Crystal	Symmetry	Functional	Formation energy [eV/atom]
InRuO4	P2/c, #13	DFT (r2SCAN)	-1.37